Relaxed structures from a DFT study of Ag on Ga's site in Ga3AlAs4 (P-43m)

They can include metastable forms and reference structures, such as a clean host or a free molecule. Learned potentials proposed many of the starting structures, and made any amorphous part.

A periodic cell (AgAl6As24Ga17, charge -2), relaxed in r2SCAN:
48
Lattice="-5.6712 -5.6712 5.6712 -5.6712 5.6712 5.6712 -5.6712 0 -11.3425" pbc="T T T"
As -7.082 -1.407 -9.917
Ga -8.51 -0.017 -8.446
As -9.938 -1.442 -7.055
As -7.112 1.362 -7.052
Ga -8.507 -2.897 -5.653
Al -5.72 -0.022 -5.659
Ga -8.503 2.773 -5.691
As -9.896 -4.309 -4.289
As -4.252 1.407 -4.267
As -7.1 -1.441 -4.22
As -9.932 1.409 -4.239
Ag -11.338 -2.835 -2.837
Ga -5.685 -2.834 -2.803
Ga -8.511 -0.003 -2.788
Ga -2.834 0.01 -2.836
Ga -11.34 2.822 -2.835
As -7.111 -4.259 -1.413
As -9.891 -1.372 -1.37
As -4.257 -1.404 -1.404
As -12.749 1.409 -1.433
As -7.062 1.443 -1.417
As -9.927 4.265 -1.423
Ga -8.517 -2.791 -0.001
Al -16.961 -0.023 -0.009
Al -11.306 0.007 -0.003
Al -5.667 0.018 0.018
Ga -8.512 2.849 -0.01
As -12.743 -1.443 1.384
As -7.077 -1.411 1.442
As -9.932 1.449 1.437
As -4.225 1.413 1.414
As -7.082 4.268 1.406
Ga -11.333 -2.829 2.808
Ga -14.171 -0.017 2.774
Ga -8.505 0.023 2.836
Ga -5.655 2.837 2.803
Ga -5.677 -2.829 2.864
As -9.933 -1.41 4.231
As -7.077 1.449 4.234
As -4.239 4.23 4.221
As -7.086 -4.266 4.267
Ga -8.492 -2.79 5.67
Al -11.343 0.017 5.656
Al -5.704 0.006 5.676
Ga -8.497 2.849 5.681
As -7.117 -1.374 7.042
As -9.947 1.443 7.089
Ga -8.498 -0.004 8.457

A periodic cell (AgAl6As24Ga17), relaxed in r2SCAN:
48
Lattice="-5.6712 -5.6712 5.6712 -5.6712 5.6712 5.6712 -5.6712 0 -11.3425" pbc="T T T"
As -7.074 -1.37 -9.893
Ga -8.502 0.068 -8.488
As -9.881 -1.414 -7.078
As -7.193 1.494 -6.978
Al -11.346 -5.606 -5.65
Ga -8.396 -2.84 -5.743
Al -11.355 -0.059 -5.655
Al -5.664 0.063 -5.671
Ga -8.614 2.837 -5.588
As -9.819 -4.173 -4.343
As -7.055 -1.41 -4.267
As -9.978 1.364 -4.198
As -4.236 1.417 -4.222
Ga -5.711 2.825 -2.854
Ag -11.34 -2.829 -2.824
Ga -14.169 -0.062 -2.839
Ga -8.515 -0.063 -2.821
Ga -2.832 -0.024 -2.822
Ga -11.34 2.851 -2.826
As -12.704 1.362 -1.459
As -4.246 -1.426 -1.391
As -7.107 1.4 -1.419
As -9.935 4.303 -1.429
As -9.819 -1.49 -1.298
Al -11.328 -0.058 0.004
Al -5.681 -0.006 0.013
Ga -8.522 2.85 -0.023
Ga -8.42 -2.857 0.098
As -12.802 -1.414 1.428
As -9.919 1.41 1.405
As -4.279 1.426 1.412
As -7.096 4.244 1.414
As -7.045 -1.414 1.477
Ga -8.508 0.006 2.847
Ga -14.18 0.071 2.835
Ga -11.32 2.836 2.84
Ga -5.691 2.834 2.85
Ga -5.628 -2.842 2.868
As -7.098 -4.248 4.244
As -9.971 -1.417 4.216
As -12.732 1.426 4.278
As -7.091 1.41 4.286
As -4.289 4.264 4.283
Ga -8.59 -2.857 5.593
Al -11.333 -0.005 5.681
Ga -8.488 2.851 5.71
As -7.192 -1.493 6.993
As -9.903 1.403 7.108

A periodic cell (AgAl6As24Ga17, atomic moments summing to 1.2 μB), relaxed in r2SCAN:
48
Lattice="-5.6712 -5.6712 5.6712 -5.6712 5.6712 5.6712 -5.6712 0 -11.3425" pbc="T T T"
As -7.08 -1.389 -9.914
Ga -8.517 0.005 -8.484
As -9.926 -1.436 -7.082
As -7.191 1.416 -7.01
Al -11.324 -5.648 -5.662
Ga -8.454 -2.855 -5.715
Al -11.327 -0.012 -5.664
Al -5.683 0.022 -5.679
Ga -8.557 2.821 -5.629
As -9.822 -4.253 -4.325
As -7.076 -1.425 -4.266
As -4.242 1.41 -4.256
As -9.951 1.41 -4.222
Ga -8.481 0 -2.853
Ag -11.34 -2.915 -2.835
Ga -5.672 -2.832 -2.831
Ga -2.831 -0.009 -2.836
Ga -11.341 2.849 -2.836
As -9.857 -1.378 -1.375
As -4.25 -1.42 -1.413
As -12.73 1.41 -1.449
As -7.082 1.428 -1.423
As -9.929 4.281 -1.429
Ga -8.482 -2.856 0.008
Al -11.355 -0.009 -0.003
Al -5.673 0.001 -0.004
Ga -8.515 2.849 -0.017
As -12.754 -1.437 1.414
As -7.086 -1.407 1.424
As -9.925 1.422 1.409
As -4.261 1.406 1.416
As -7.085 4.248 1.416
Ga -11.326 -2.84 2.824
Ga -5.681 -2.837 2.845
Ga -14.163 0.003 2.811
Ga -8.506 0.014 2.836
Ga -5.663 2.835 2.831
As -9.926 -1.407 4.247
As -7.091 -4.258 4.256
As -12.746 1.407 4.252
As -7.082 1.419 4.264
As -4.264 4.248 4.265
Ga -8.526 -2.853 5.66
Al -11.339 0.001 5.676
Ga -8.493 2.849 5.686
As -7.157 -1.381 7.054
As -9.929 1.431 7.092
Ga -8.531 0.005 8.521

A periodic cell (AgAl6As24Ga17, charge +2), relaxed in r2SCAN:
48
Lattice="-5.6712 -5.6712 5.6712 -5.6712 5.6712 5.6712 -5.6712 0 -11.3425" pbc="T T T"
As -7.083 -1.371 -9.916
As -7.249 1.476 -6.975
Ga -8.416 -2.822 -5.791
Al -11.319 -0.038 -5.67
Al -5.671 0.045 -5.685
Ga -8.617 2.86 -5.583
As -9.784 -4.191 -4.38
As -7.082 -1.421 -4.295
As -9.977 1.395 -4.216
As -4.251 1.409 -4.24
Ga -8.507 -0.038 -2.88
Ag -11.347 -3.025 -2.842
Ga -2.846 -0.041 -2.846
Ga -5.69 2.805 -2.843
Ga -11.35 2.855 -2.846
As -12.723 1.393 -1.478
As -9.875 -1.432 -1.375
As -4.264 -1.439 -1.426
As -7.124 1.4 -1.43
As -9.949 4.298 -1.442
Ga -8.479 -2.899 0.026
Al -11.384 -0.034 -0.013
Al -5.688 -0.018 -0.02
Ga -8.532 2.845 -0.034
As -12.78 -1.425 1.426
As -7.094 -1.411 1.418
As -9.925 1.402 1.385
As -4.296 1.411 1.402
As -7.096 4.232 1.412
Ga -5.673 -2.86 2.816
Ga -14.175 0.027 2.833
Ga -8.524 -0.009 2.829
Ga -2.855 0.029 2.821
Ga -11.347 2.825 2.813
Ga -5.692 2.822 2.842
As -7.107 -4.258 4.22
As -9.949 -1.418 4.238
As -4.257 -1.427 4.229
As -12.739 1.411 4.253
As -7.109 1.396 4.275
As -4.289 4.257 4.273
Ga -8.553 -2.902 5.625
Al -5.693 -5.622 5.667
Al -11.348 -0.017 5.676
Ga -8.498 2.846 5.688
As -7.166 -1.437 7.034
As -9.911 1.405 7.081
Ga -8.526 -0.036 8.527

A periodic cell (AgAl6As24Ga17, charge +4), relaxed in r2SCAN:
48
Lattice="-5.6712 -5.6712 5.6712 -5.6712 5.6712 5.6712 -5.6712 0 -11.3425" pbc="T T T"
As -7.207 1.389 -7.016
Ga -8.459 -2.782 -5.716
Al -11.319 -0.002 -5.687
Al -5.609 0.029 -5.669
Ga -8.576 2.877 -5.625
As -9.842 -4.263 -4.306
As -7.073 -1.404 -4.27
As -9.96 1.399 -4.227
Ga -8.469 0.016 -2.878
Ag -11.355 -2.807 -2.82
Ga -2.844 -0.025 -2.842
Ga -5.677 2.827 -2.824
Ga -11.353 2.857 -2.83
As -4.252 -1.409 -1.419
As -12.757 1.405 -1.434
As -7.1 1.429 -1.411
As -9.928 4.261 -1.417
As -9.822 -1.386 -1.339
Ga -8.454 -2.898 0.049
Al -11.386 0.003 0.017
Al -5.687 -0.016 -0.018
Al -0.081 0.03 0.007
Ga -8.51 2.836 -0.001
As -9.92 -4.234 1.443
As -12.776 -1.424 1.427
As -7.082 -1.395 1.429
As -1.438 -1.416 1.421
As -9.901 1.411 1.411
As -4.298 1.428 1.416
As -7.099 4.253 1.426
Ga -5.677 -2.853 2.815
Ga -8.515 -0.02 2.835
Ga -2.861 0.004 2.777
Ga -11.321 2.825 2.827
Ga -5.71 2.826 2.844
Ga -14.168 0.003 2.892
As -7.108 -4.238 4.228
As -9.948 -1.398 4.242
As -4.264 -1.424 4.245
As -12.73 1.428 4.256
As -7.119 1.406 4.263
As -4.293 4.264 4.282
Ga -8.571 -2.898 5.616
Al -11.349 -0.022 5.687
Ga -8.523 2.824 5.666
As -7.204 -1.398 7.023
As -9.931 1.419 7.077
Ga -8.56 0.007 8.549

A periodic cell (AgAl6As24Ga17, charge -1, atomic moments summing to 0.6 μB), relaxed in r2SCAN:
48
Lattice="-5.6712 -5.6712 5.6712 -5.6712 5.6712 5.6712 -5.6712 0 -11.3425" pbc="T T T"
As -7.089 -1.41 -9.919
Ga -8.525 -0.043 -8.452
As -7.139 1.353 -7.063
Ga -8.512 -2.887 -5.653
Al -11.341 0.017 -5.665
Al -5.71 -0.018 -5.676
Ga -8.499 2.782 -5.689
As -9.865 -4.316 -4.27
As -4.251 1.405 -4.272
As -7.095 -1.438 -4.241
As -9.928 1.432 -4.242
Ag -11.344 -2.856 -2.842
Ga -5.686 -2.84 -2.824
Ga -8.475 0.032 -2.84
Ga -2.832 0.006 -2.835
Ga -11.34 2.838 -2.836
As -4.261 -1.412 -1.421
As -9.884 -1.321 -1.414
As -12.755 1.434 -1.43
As -7.062 1.445 -1.414
As -9.92 4.26 -1.422
Ga -8.53 -2.829 -0.04
Al -16.972 -0.014 0.011
Al -11.347 0.015 -0.006
Al -5.665 0.011 0.005
Ga -8.507 2.851 -0.004
As -12.723 -1.461 1.393
As -7.104 -1.408 1.409
As -9.927 1.432 1.421
As -4.238 1.399 1.43
As -7.076 4.26 1.421
Ga -11.302 -2.837 2.83
Ga -5.704 -2.836 2.842
Ga -14.153 -0.046 2.783
Ga -8.505 0.018 2.834
Ga -5.653 2.833 2.823
As -12.769 1.397 4.242
As -7.082 1.434 4.247
As -4.243 4.236 4.242
As -7.085 -4.263 4.275
As -4.287 -1.457 4.28
As -9.907 -1.407 4.262
Ga -8.479 -2.822 5.711
Al -11.345 0.011 5.668
Ga -8.501 2.851 5.673
As -7.125 -1.316 7.087
As -9.948 1.448 7.083
Ga -8.536 0.035 8.507

A periodic cell (AgAl6As24Ga17, charge +1, atomic moments summing to 0.6 μB), relaxed in r2SCAN:
48
Lattice="-5.6712 -5.6712 5.6712 -5.6712 5.6712 5.6712 -5.6712 0 -11.3425" pbc="T T T"
As -7.084 -1.372 -9.913
As -7.244 1.465 -6.97
Ga -8.413 -2.825 -5.78
Al -11.337 -0.043 -5.67
Al -5.669 0.049 -5.683
Ga -8.623 2.855 -5.59
As -9.791 -4.202 -4.383
As -7.074 -1.418 -4.289
As -9.981 1.385 -4.216
As -4.251 1.414 -4.24
Ga -8.515 -0.043 -2.867
Ag -11.351 -3.017 -2.842
Ga -2.846 -0.032 -2.846
Ga -5.7 2.814 -2.849
Ga -11.352 2.855 -2.846
As -12.721 1.383 -1.478
As -9.87 -1.456 -1.367
As -4.26 -1.434 -1.418
As -7.122 1.398 -1.431
As -9.947 4.297 -1.445
Ga -8.468 -2.884 0.035
Al -11.368 -0.04 -0.016
Al -5.693 -0.016 -0.014
Ga -8.532 2.847 -0.035
As -12.788 -1.425 1.42
As -7.087 -1.419 1.428
As -9.928 1.401 1.382
As -4.298 1.414 1.399
As -7.1 4.236 1.403
Ga -5.659 -2.853 2.825
Ga -14.175 0.04 2.826
Ga -8.523 -0.004 2.828
Ga -2.858 0.042 2.825
Ga -11.337 2.828 2.817
Ga -5.701 2.825 2.839
As -7.108 -4.255 4.219
As -9.953 -1.423 4.23
As -4.247 -1.424 4.236
As -12.737 1.413 4.254
As -7.107 1.396 4.274
As -4.296 4.258 4.268
Ga -8.565 -2.885 5.615
Al -5.693 -5.617 5.666
Al -11.342 -0.013 5.672
Ga -8.499 2.849 5.689
As -7.166 -1.462 7.025
As -9.908 1.401 7.085
Ga -8.519 -0.045 8.513

A periodic cell (AgAl6As24Ga17, charge +1, atomic moments summing to 1.7 μB), relaxed in r2SCAN:
48
Lattice="-5.6712 -5.6712 5.6712 -5.6712 5.6712 5.6712 -5.6712 0 -11.3425" pbc="T T T"
As -7.096 -1.422 -9.914
As -9.936 -1.432 -7.072
As -9.929 4.256 -7.076
As -7.167 1.345 -7.017
Ga -8.48 -2.824 -5.679
Al -11.325 0.014 -5.673
Al -5.638 -0.008 -5.652
Ga -8.531 2.842 -5.648
As -9.851 -4.315 -4.301
As -7.081 -1.419 -4.244
As -9.933 1.414 -4.23
Ag -11.344 -2.843 -2.819
Ga -8.477 0.018 -2.844
Ga -2.833 -0.008 -2.825
Ga -11.342 2.845 -2.824
As -4.251 -1.414 -1.406
As -12.751 1.415 -1.419
As -7.075 1.428 -1.408
As -9.917 4.249 -1.407
As -9.849 -1.365 -1.347
Ga -8.475 -2.858 0.029
Al -11.357 0.013 0.02
Al -5.671 -0.003 0.004
Al -0.033 -0.007 0.002
Ga -8.498 2.836 0.008
As -9.913 -4.254 1.432
As -12.751 -1.431 1.421
As -7.082 -1.404 1.435
As -9.914 1.423 1.427
As -4.268 1.418 1.427
As -7.088 4.256 1.428
Ga -11.326 -2.837 2.841
Ga -5.681 -2.84 2.845
Ga -8.504 0.006 2.844
Ga -2.861 -0.021 2.822
Ga -5.678 2.839 2.84
Ga -14.155 -0.02 2.866
Ga -11.333 2.834 2.851
As -7.096 -4.25 4.26
As -9.93 -1.402 4.253
As -12.743 1.415 4.264
As -7.092 1.423 4.263
Ga -8.536 -2.855 5.658
Al -11.341 -0.004 5.687
Ga -8.511 2.835 5.68
As -7.159 -1.368 7.037
As -9.933 1.427 7.094
Ga -8.529 0.017 8.529

A periodic cell (AgAl6As24Ga17, charge +3, atomic moments summing to 0.6 μB), relaxed in r2SCAN:
48
Lattice="-5.6712 -5.6712 5.6712 -5.6712 5.6712 5.6712 -5.6712 0 -11.3425" pbc="T T T"
As -7.222 1.41 -7.005
Ga -8.447 -2.809 -5.75
Al -11.32 -0.02 -5.686
Al -5.633 0.024 -5.68
Ga -8.587 2.863 -5.618
As -9.82 -4.25 -4.343
As -7.08 -1.418 -4.288
As -9.966 1.397 -4.231
As -4.249 1.416 -4.239
Ga -8.486 -0.01 -2.888
Ag -11.352 -2.881 -2.838
Ga -2.844 -0.04 -2.848
Ga -5.685 2.806 -2.84
Ga -11.352 2.852 -2.843
As -12.742 1.398 -1.457
As -9.842 -1.4 -1.355
As -4.26 -1.431 -1.429
As -7.11 1.407 -1.424
As -9.934 4.271 -1.434
Ga -8.468 -2.905 0.03
Al -11.386 -0.016 0
Al -5.687 -0.024 -0.022
Al -0.057 0.025 -0.007
Ga -8.521 2.83 -0.022
As -12.776 -1.429 1.422
As -7.088 -1.412 1.418
As -1.428 -1.402 1.418
As -9.913 1.402 1.396
As -4.301 1.414 1.404
As -7.099 4.236 1.413
Ga -5.678 -2.865 2.813
Ga -8.521 -0.025 2.824
Ga -2.862 0.007 2.79
Ga -11.334 2.821 2.815
Ga -5.702 2.821 2.838
Ga -14.168 0.006 2.864
As -7.11 -4.255 4.222
As -9.951 -1.417 4.234
As -4.263 -1.43 4.234
As -12.732 1.415 4.251
As -7.117 1.396 4.259
As -4.287 4.257 4.27
Ga -8.563 -2.905 5.618
Al -11.348 -0.026 5.677
Ga -8.51 2.83 5.67
As -7.194 -1.409 7.017
As -9.925 1.411 7.071
Ga -8.546 -0.009 8.533

A periodic cell (AgAl12As48Ga35, charge +1, atomic moments summing to 1.8 μB), relaxed in r2SCAN:
96
Lattice="5.6712 11.3425 5.6712 5.6712 5.6712 -11.3425 -5.6712 11.3425 -5.6712" pbc="T T T"
Ga 0.002 14.178 -14.177
As 1.42 15.6 -12.762
As 4.255 12.75 -12.746
Ga 2.841 14.184 -11.336
Al -0.003 17.011 -11.342
Ga 2.841 19.852 -11.341
As 4.205 9.961 -9.962
As 1.417 12.759 -9.928
As -1.425 15.591 -9.92
As 4.26 15.6 -9.921
As 1.413 18.436 -9.933
As 7.084 18.435 -9.926
As 4.259 21.278 -9.92
Ag 5.68 8.485 -8.498
Ga -2.833 11.346 -8.512
Ga 2.83 11.355 -8.484
Ga 0.003 14.185 -8.507
Ga 5.676 14.176 -8.504
Ga 2.837 17.018 -8.511
Ga 5.668 19.85 -8.509
Ga 2.836 22.689 -8.505
As 1.412 9.924 -7.088
As 7.139 9.979 -7.054
As -1.4 12.746 -7.098
As 4.262 12.761 -7.081
As 1.422 15.6 -7.095
As 7.09 15.601 -7.09
As 4.256 18.434 -7.091
As 1.418 21.269 -7.095
As 7.082 21.276 -7.098
As 4.255 24.109 -7.083
As 4.183 7.046 -7.039
Ga 2.817 8.51 -5.655
Al 0.001 11.339 -5.661
Al 5.667 11.341 -5.664
Ga -2.811 14.183 -5.689
Ga 2.831 14.177 -5.671
Ga 8.508 14.18 -5.673
Al 0.004 17.009 -5.675
Al 5.664 17.008 -5.677
Ga 2.835 19.849 -5.676
Ga 8.491 19.839 -5.681
Al 5.67 22.683 -5.67
As -1.41 9.91 -4.252
As 4.248 9.923 -4.254
As -4.2 12.721 -4.326
As 1.417 12.759 -4.256
As 7.09 12.765 -4.256
As -1.412 15.599 -4.256
As 4.251 15.598 -4.255
As 1.42 18.427 -4.266
As 7.077 18.429 -4.259
As 4.251 21.269 -4.259
As 1.403 7.075 -4.24
As 9.925 15.602 -4.249
Ga 0.001 2.835 -2.838
Ga -2.834 5.673 -2.838
Ga 2.842 5.673 -2.831
Ga 0.006 8.507 -2.823
Ga 5.671 8.507 -2.838
Ga -2.831 11.346 -2.842
Ga 2.836 11.343 -2.834
Ga 0.004 14.178 -2.834
Ga 5.657 14.168 -2.838
Ga -2.817 17.026 -2.84
Ga 2.835 17.016 -2.836
Ga 8.486 17.005 -2.837
Ga 0.01 19.848 -2.85
Ga 5.665 19.85 -2.837
As 1.422 4.248 -1.42
As 4.259 7.087 -1.416
As 1.42 9.927 -1.413
As -1.414 12.761 -1.418
As 4.251 12.755 -1.412
As 1.42 15.6 -1.421
As 7.07 15.583 -1.416
As -1.401 18.442 -1.413
As 4.259 18.426 -1.419
As 1.424 21.261 -1.431
Al 0.026 5.67 0.003
Ga 2.844 8.506 -0.002
Al 0.002 11.342 0.001
Al 5.672 11.334 -0.005
Ga 2.833 14.177 0
Ga 8.499 14.175 0.005
Al 0.004 17.009 -0.003
Al 5.666 17.009 0.004
Ga 2.841 19.846 -0.004
As 1.425 7.092 1.419
As 4.255 9.928 1.418
As 7.078 12.754 1.414
As 4.249 15.595 1.418
As 1.416 18.435 1.414
Ga 2.833 11.343 2.831
As 4.255 12.762 4.253
Al 5.669 11.333 5.658

A periodic cell (AgAl12As48Ga35, charge -2), relaxed in r2SCAN:
96
Lattice="5.6712 11.3425 5.6712 5.6712 5.6712 -11.3425 -5.6712 11.3425 -5.6712" pbc="T T T"
Ga 0.001 14.185 -14.176
Ga 2.838 22.663 -14.125
As 4.247 12.76 -12.765
As 1.413 15.61 -12.764
As 4.234 18.413 -12.762
Ga 2.813 14.169 -11.359
Ga 2.828 19.887 -11.356
Ga 2.844 8.538 -11.328
Al 5.621 11.316 -11.336
Al -0.052 17 -11.347
As 4.226 9.94 -9.957
As 1.412 18.418 -9.951
As 7.085 12.716 -9.922
As 1.399 12.763 -9.934
As -1.425 15.571 -9.905
As 4.252 15.575 -9.933
As 7.078 18.402 -9.921
As 4.271 21.257 -9.916
Ga 2.841 11.318 -8.564
Ga 0.023 8.486 -8.507
Ag 5.675 8.484 -8.502
Ga -2.817 11.321 -8.506
Ga 5.672 14.145 -8.511
Ga -0.006 14.158 -8.519
Ga 2.825 17.003 -8.527
Ga 8.516 17.001 -8.493
Ga -0.006 19.828 -8.524
Ga 5.67 19.842 -8.506
Ga 2.839 22.679 -8.512
Ga 8.499 22.674 -8.5
Ga 2.835 5.659 -8.449
As 4.219 7.033 -7.051
As 1.444 9.902 -7.093
As 7.12 9.951 -7.054
As -1.386 12.737 -7.103
As 4.256 12.722 -7.095
As 1.415 15.578 -7.098
As 7.087 15.576 -7.085
As 4.255 18.406 -7.095
As 9.925 18.411 -7.064
As 1.414 21.252 -7.094
As 7.07 21.251 -7.098
As 4.251 24.096 -7.087
Ga 2.84 8.431 -5.675
Al -5.62 11.329 -5.667
Al 0.015 11.306 -5.693
Al 5.718 11.325 -5.676
Ga -2.837 14.102 -5.666
Ga 2.841 14.148 -5.689
Ga 8.525 14.174 -5.654
Al -0.012 16.977 -5.675
Al 5.681 17.002 -5.663
Ga 2.838 19.83 -5.68
Al 5.671 22.676 -5.679
As -1.386 9.896 -4.264
As 4.257 9.905 -4.278
As -4.22 12.705 -4.291
As 1.416 12.735 -4.261
As -1.433 15.576 -4.255
As 4.255 15.573 -4.26
As 1.417 18.398 -4.272
As 7.106 18.41 -4.255
As 4.264 21.245 -4.263
As 1.396 7.066 -4.228
As 7.08 12.769 -4.235
As 9.929 15.609 -4.248
Ga -2.838 11.33 -2.894
Ga 2.812 5.636 -2.827
Ga -0.012 8.479 -2.835
Ga 2.836 11.301 -2.848
Ga -0.015 14.152 -2.841
Ga 5.658 14.159 -2.813
Ga 2.838 16.988 -2.839
Ga 0.024 19.834 -2.847
As 1.411 4.228 -1.389
As 4.249 7.065 -1.42
As 1.409 9.901 -1.415
As 4.237 12.726 -1.414
As 1.411 15.576 -1.416
As 7.056 15.569 -1.401
As -1.39 18.442 -1.419
As 4.26 18.406 -1.42
As 1.427 21.241 -1.438
Ga 2.822 8.473 0.009
Al -0.015 11.328 -0.013
Al 5.669 11.321 0.002
Ga 2.826 14.152 0.009
Ga 8.497 14.167 0.008
Al 0.004 17.01 0.003
Al 5.664 16.994 0.019
Ga 2.849 19.838 -0.006
As 4.253 9.904 1.414
As 7.086 12.735 1.424
As 4.246 15.573 1.427
As 1.42 18.427 1.417
Ga 5.669 14.155 2.858

A periodic cell (AgAl12As48Ga35, atomic moments summing to 1.2 μB), relaxed in r2SCAN:
96
Lattice="5.6712 11.3425 5.6712 5.6712 5.6712 -11.3425 -5.6712 11.3425 -5.6712" pbc="T T T"
Ga -0.001 14.198 -14.178
As 1.418 15.615 -12.762
Ga 2.823 8.533 -11.354
Al 5.646 11.354 -11.349
Ga 2.832 14.197 -11.344
Al -0.004 17.018 -11.333
Ga 2.855 19.854 -11.332
As 4.198 9.973 -9.973
As 1.401 12.781 -9.94
As 7.084 12.751 -9.923
As -1.422 15.597 -9.916
As 4.263 15.601 -9.921
As 1.418 18.437 -9.92
As 4.269 21.281 -9.914
Ga -0.001 8.513 -8.504
Ag 5.662 8.52 -8.515
Ga -2.835 11.354 -8.51
Ga 2.82 11.355 -8.533
Ga 0 14.188 -8.507
Ga 5.673 14.171 -8.503
Ga 2.839 17.018 -8.506
Ga 5.675 19.851 -8.505
Ga 2.831 22.692 -8.506
As 1.419 9.932 -7.09
As -1.405 12.76 -7.097
As 4.251 12.752 -7.092
As 1.42 15.6 -7.089
As 7.086 15.602 -7.089
As 4.258 18.435 -7.086
As 9.928 18.443 -7.084
As 1.411 21.271 -7.09
As 7.072 21.289 -7.1
As 4.248 24.119 -7.093
As 4.206 7.042 -7.039
As 7.151 9.957 -7.038
Ga 2.829 2.845 -5.671
Al -0.007 5.681 -5.672
Ga -2.833 8.519 -5.675
Ga 2.826 8.504 -5.668
Al 0.006 11.348 -5.674
Al 5.681 11.343 -5.675
Ga -2.826 14.178 -5.672
Ga 2.837 14.175 -5.674
Ga 8.51 14.19 -5.669
Al 0.006 17.014 -5.668
Al 5.676 17.02 -5.67
Ga 2.836 19.856 -5.674
Al 5.658 22.699 -5.675
As -1.397 9.92 -4.26
As 4.252 9.929 -4.266
As -4.195 12.716 -4.286
As 1.423 12.756 -4.254
As 7.089 12.774 -4.251
As -1.414 15.602 -4.254
As 4.256 15.601 -4.261
As 9.923 15.616 -4.253
As 1.421 18.435 -4.258
As 7.086 18.441 -4.254
As 4.253 21.274 -4.255
As 1.405 7.085 -4.243
Ga 0.006 2.844 -2.829
Ga -2.837 5.683 -2.844
Ga 2.831 5.675 -2.829
Ga 0.005 8.515 -2.829
Ga 5.663 8.511 -2.839
Ga -2.815 11.342 -2.842
Ga 2.84 11.338 -2.834
Ga 0.007 14.182 -2.84
Ga 5.658 14.177 -2.836
Ga -2.825 17.022 -2.827
Ga 2.835 17.014 -2.839
Ga 8.492 17.017 -2.828
Ga 0.008 19.857 -2.843
As 1.415 4.26 -1.403
As -1.428 7.109 -1.428
As 4.258 7.083 -1.412
As 1.421 9.926 -1.407
As -1.402 12.762 -1.416
As 4.248 12.76 -1.413
As 1.418 15.602 -1.415
As 7.066 15.593 -1.413
As 4.249 18.435 -1.422
As -1.404 18.452 -1.412
As 1.42 21.275 -1.426
Al 0.007 0.01 0
Ga 2.838 8.498 0.006
Al 0.007 11.346 0.004
Al 5.668 11.344 -0.002
Ga 2.836 14.185 0.004
Al 0.006 17.025 -0.001
As 4.254 9.929 1.417
As 1.423 12.761 1.422
As 7.081 12.764 1.415
As 4.257 15.602 1.418
As 1.415 18.45 1.414
Ga 2.843 11.346 2.843

A periodic cell (AgAl12As48Ga35, charge -1, atomic moments summing to 0.6 μB), relaxed in r2SCAN:
96
Lattice="5.6712 11.3425 5.6712 5.6712 5.6712 -11.3425 -5.6712 11.3425 -5.6712" pbc="T T T"
Ga 0.006 14.183 -14.172
Ga 2.854 22.692 -14.144
As 1.423 15.6 -12.753
As 4.247 18.421 -12.761
Ga 2.827 19.877 -11.357
Ga 2.842 8.525 -11.322
Al 0.001 11.342 -11.338
Al 5.65 11.342 -11.342
Ga 2.832 14.173 -11.344
Al -0.035 16.997 -11.343
As 4.224 9.97 -9.958
As 7.092 12.743 -9.919
As 1.408 12.767 -9.924
As -1.42 15.575 -9.903
As 4.258 15.59 -9.926
As 1.41 18.423 -9.947
As 4.268 21.268 -9.918
Ga 2.826 5.641 -8.469
Ga 0.013 8.499 -8.505
Ag 5.678 8.499 -8.508
Ga -2.821 11.336 -8.5
Ga 2.833 11.338 -8.531
Ga -0.005 14.168 -8.502
Ga 5.676 14.165 -8.505
Ga 2.829 17.015 -8.52
Ga 8.517 17.011 -8.495
Ga 5.675 19.844 -8.503
Ga 2.836 22.685 -8.506
As 4.222 7.017 -7.071
As 1.437 9.908 -7.086
As 7.13 9.978 -7.065
As -1.392 12.739 -7.087
As 4.257 12.745 -7.09
As 1.419 15.59 -7.093
As 7.092 15.588 -7.084
As 4.255 18.42 -7.089
As 9.932 18.422 -7.067
As 1.412 21.26 -7.092
As 7.082 21.267 -7.091
As 4.257 24.101 -7.084
Al 0.002 5.661 -5.659
Ga -2.826 8.5 -5.672
Ga 2.853 8.458 -5.687
Al -5.643 11.324 -5.665
Al 0.017 11.322 -5.675
Al 5.705 11.341 -5.672
Ga -2.834 14.137 -5.658
Ga 2.839 14.168 -5.679
Ga 8.521 14.172 -5.662
Al -0.008 16.991 -5.674
Al 5.682 17.013 -5.667
Ga 2.833 19.841 -5.674
As -1.387 9.9 -4.26
As 4.262 9.909 -4.279
As -4.209 12.691 -4.286
As 1.424 12.747 -4.256
As -1.423 15.586 -4.251
As 4.256 15.591 -4.261
As 1.419 18.406 -4.267
As 4.259 21.258 -4.257
As 1.415 7.073 -4.241
As 7.084 12.773 -4.238
As 9.925 15.596 -4.249
As 7.1 18.415 -4.244
Ga -2.824 11.321 -2.861
Ga 0.006 2.823 -2.816
Ga -2.83 5.669 -2.832
Ga 2.826 5.653 -2.824
Ga 0.008 8.493 -2.836
Ga 5.666 8.492 -2.848
Ga 2.839 11.309 -2.849
Ga -0.005 14.162 -2.838
Ga 5.651 14.165 -2.823
Ga 2.841 17.002 -2.833
Ga 0.026 19.846 -2.849
As 1.419 4.238 -1.392
As -1.416 7.097 -1.423
As 4.252 7.077 -1.414
As 1.416 9.914 -1.413
As 4.241 12.731 -1.419
As 1.417 15.585 -1.417
As 7.057 15.566 -1.406
As 4.263 18.419 -1.415
As -1.385 18.452 -1.419
As 1.428 21.254 -1.429
Ga 2.833 8.492 0.008
Al -0.003 11.339 -0.005
Al 5.673 11.334 0.002
Ga 2.84 14.166 0.002
Ga 8.502 14.173 0.008
Al 0.009 17.015 -0.001
As 4.257 9.918 1.418
As 1.419 12.749 1.419
As 7.089 12.746 1.425
As 4.258 15.583 1.425
As 1.421 18.43 1.421
